Computed values

## GeO8Ti2Zr (Imm2), constrained to the HfZrTi2O8 lattice
GGA-PBE results
nearest-neighbor distance averaged over all atoms: 1.984 angstrom
average distance from the Ge site to its 6 nearest neighbors: 1.988 angstrom

## CdS2Zn (P-4m2), constrained to the CdZnSe2 lattice
GGA-PBEsol results
nearest-neighbor distance averaged over all atoms: 2.500 angstrom
average distance from the S site to its 4 nearest neighbors: 2.541 angstrom

## Ba2CuO2Te (P4/mmm), under uniaxial strain of +1% in the [001] direction, other dimensions fixed
GGA-PBE results
nearest-neighbor distance averaged over all atoms: 2.569 angstrom
shortest Ba–neighbor distance in the first coordination shell: 2.756 angstrom
longest Ba–X distance (X = first-shell neighbor): 2.756 angstrom

## SnGe3Se4 (Pm), +1.5% uniaxial strain along [010], other dimensions held
rev-vdW-DF2 results
nearest-neighbor distance averaged over all atoms: 2.613 angstrom
shortest Ge–neighbor distance in the first coordination shell: 2.559 angstrom
longest Ge–X distance (X = first-shell neighbor): 2.644 angstrom

## orthorhombic magnesium silicon nitride, constrained to the MnSiN2 lattice
GGA-PBEsol results
nearest-neighbor distance averaged over all atoms: 1.815 angstrom
average distance from the Mg site to its 4 nearest neighbors: 2.069 angstrom

## molybdenum trioxide, 2D form, +1% in-plane biaxial strain
GGA-PBEsol results
nearest-neighbor distance averaged over all atoms: 1.763 angstrom
thickness excluding van der Waals radii: 6.205 angstrom
shortest Mo–neighbor distance in the first coordination shell: 1.673 angstrom

## HfZr2Ti3N6 (P3m1), +1% biaxial strain in the (11-20) plane, other dimensions held
GGA-PBE results
nearest-neighbor distance averaged over all atoms: 2.202 angstrom
shortest Hf–neighbor distance in the first coordination shell: 2.234 angstrom
longest Hf–X distance (X = first-shell neighbor): 2.243 angstrom

## molybdenum ditelluride, 2D form
GGA-PBE results
nearest-neighbor distance averaged over all atoms: 2.735 angstrom
thickness excluding van der Waals radii: 3.619 angstrom
a-axis length: 3.553 angstrom
average distance from the Te site to its 3 nearest neighbors: 2.735 angstrom

## TiMoP (Pmn21), +2.4% biaxial strain in the (001) plane, other dimensions held
GGA-PBEsol results
nearest-neighbor distance averaged over all atoms: 2.468 angstrom
shortest Ti–neighbor distance in the first coordination shell: 2.429 angstrom
longest Ti–X distance (X = first-shell neighbor): 2.819 angstrom

## Nb2O6Yb (P4/mmm), constrained to the EuNb2O6 lattice
GGA-PBEsol results
nearest-neighbor distance averaged over all atoms: 2.042 angstrom
average distance from the Yb site to its 12 nearest neighbors: 2.672 angstrom

## TiCrC2 (R-3m), -3.6% uniaxial strain along [0001], other dimensions held
GGA-PBEsol results
nearest-neighbor distance averaged over all atoms: 2.033 angstrom
shortest Ti–neighbor distance in the first coordination shell: 2.087 angstrom
longest Ti–X distance (X = first-shell neighbor): 2.087 angstrom

## MoO6W (Pm), +2% biaxial strain parallel to (001), zero out-of-plane strain
rev-vdW-DF2 results
nearest-neighbor distance averaged over all atoms: 1.792 angstrom
shortest Mo–neighbor distance in the first coordination shell: 1.679 angstrom
longest Mo–X distance (X = first-shell neighbor): 2.179 angstrom

## BiSb5S9, sheet
GGA-PBE results
nearest-neighbor distance averaged over all atoms: 2.713 angstrom
thickness excluding van der Waals radii: 6.557 angstrom
a-axis length: 3.943 angstrom
length of lattice vector b: 20.52 angstrom
average distance from the S site to its first coordination shell: 2.808 angstrom

## As3B4Sb (P-43m), constrained to the B4SbP3 lattice
GGA-PBE results
nearest-neighbor distance averaged over all atoms: 2.035 angstrom
average distance from the As site to its 4 nearest neighbors: 2.020 angstrom

## BaHfO6PbZr (Pmmm), under uniaxial strain of +2% in the [010] direction, other dimensions fixed
r²SCAN results
nearest-neighbor distance averaged over all atoms: 2.262 angstrom
shortest Pb–neighbor distance in the first coordination shell: 2.948 angstrom
longest Pb–X distance (X = first-shell neighbor): 3.006 angstrom

## TaNb3N4 (C2), +1.5% shear strain between [100] and [001]
GGA-PBEsol results
nearest-neighbor distance averaged over all atoms: 2.202 angstrom
shortest Ta–neighbor distance in the first coordination shell: 2.200 angstrom
longest Ta–X distance (X = first-shell neighbor): 2.241 angstrom